non-crystalline In–Ga–Zn oxide with [In]:[Ga]:[Zn] = 2:3:1, O atom (bonded to 1 In and 2 Ga; 3.40 Å from the defect) at interstitial H (charge -1; as H on metal; nearest metals Ga at 1.7 Å, Zn at 1.8 Å, Ga at 2.7 Å, Ga at 3.1 Å and In at 3.2 Å) by LAK on r2SCAN geometries (remark: such values missed their lab check; a learned potential made the glass; usually not the lowest form at this charge) -> quadrupole coupling C_Q of ¹⁷O 5.43 MHz